When BeCd3S4 in No. 215 (start: r²SCAN) is calculated with GW (G0W0@r²SCAN), the calculated E_gap is 3.14 eV.
When the (110) face of Pd4GeSb in No. 62 is calculated with RPBE, the γ_surf is 0.72 J/m2.
We ran r²SCAN+rVV10 on InAgGeS4 in No. 82 and found that its incompressibility is 39 GPa.
When ordered Sr1.25Ca0.75Si in No. 6 is calculated with r²SCAN, the V/N is 31.1 Å³/atom.
When MgCu2SiS4 in No. 31 (wavelength: 589) is calculated with HSE06 with independent particles, at long wavelengths, the long-wavelength refractive index (HSE06-IPA) is 2.31 and the static birefringence Δn (HSE06, IPA) is 0.047.
When Cr on the Lu site in Mo3Lu2O12 in No. 60 is calculated with r²SCAN, against HSE06's band edges, the defect donor level below the conduction band edge is 3.73 eV, the E_A − E_V is 5.04 eV and the depth of the defect's deepest level from the nearer band edge is 1.75 eV.
When Li2HfZr3N6 in C2/m is calculated with r²SCAN, the calculated minimum vertical gap between the valence and conduction bands is 1.20 eV.
When InPbO2 in No. 166 is calculated with r²SCAN (remark: with most of the surface rearranged), the crystal elongation from the Wulff construction is 1, the ECS flatness is 1.35, the Wulff area fraction of the main facet family is 79 %, the area-averaged γ of the equilibrium crystal shape (ECS) is 0.497 J/m2, the formation energy at a particle size of 5 nm is -1.317 eV/atom and the sphericity of the Wulff shape is 0.84.